Simulation summary

Formula & Case & Theory & Remark & Result \\
\hline
gaseous AlF2 & name: aluminium difluoride & G0W0@ωB97X-D3(BJ)//ωB97X-D3(BJ) & not checked against measurements & binding energy of occupied level 1 (counted from the highest, with levels of like energy grouped) 9.8 eV; binding energy of occupied level 2 (counted from the highest, with levels of like energy grouped) 15.1 eV; binding energy of occupied level 3 (counted from the highest, with levels of like energy grouped) 15.6 eV; binding energy of occupied level 4 (counted from the highest, with levels of like energy grouped) 16.2 eV; binding energy of occupied level 5 (counted from the highest, with levels of like energy grouped) 16.5 eV; binding energy of occupied level 6 (counted from the highest, with levels of like energy grouped) 17.3 eV \\
gaseous AlH(NMe3) & name: hydrido(trimethylamine)aluminium & G0W0@ωB97X-D3(BJ)//ωB97X-D3(BJ) & - & binding energy of occupied level 1 (counted from the highest, with levels of like energy grouped) 6.6 eV \\